{"compound": "Li4P2S6", "space_group": "P-3m1, #164", "system": "V_S defect, site 6i at 0.44 0.56 0.75", "method": "r2SCAN with HSE06 band edges", "remark": "further charges may be stable", "(+2/+1) level relative to the valence band maximum [eV]": 0.21, "(+2/+1) level's depth below the conduction band minimum [eV]": 3.51, "(+1/0) level relative to the valence band maximum [eV]": 0.62, "(+1/0) level's depth below the conduction band minimum [eV]": 3.10}
{"compound": "orthorhombic GeS2", "space_group": "Fdd2", "system": "S on Ge's site, site 16b at 0.12 0.11 0.27", "method": "HSE06 hybrid DFT", "(+2/0) level relative to the valence band maximum [eV]": 1.34, "(+2/0) level's depth below the conduction band minimum [eV]": 2.19, "(0/-1) level relative to the valence band maximum [eV]": 2.43, "(0/-1) level's depth below the conduction band minimum [eV]": 1.09, "(-1/-2) level relative to the valence band maximum [eV]": 2.53, "(-1/-2) level's depth below the conduction band minimum [eV]": 0.99}
{"compound": "kesterite-type Cu2MgSnSe4", "system": "Al_Sn defect", "method": "r2SCAN with HSE06 band edges", "(0/-1) level relative to the valence band maximum [eV]": 0.05, "(0/-1) level's depth below the conduction band minimum [eV]": 0.92}
{"compound": "diamond cubic Si", "space_group": "Fd-3m, #227", "system": "Ga_Si–Te_Si center", "method": "r2SCAN meta-GGA", "(+1/0) level relative to the valence band maximum [eV]": 0.74}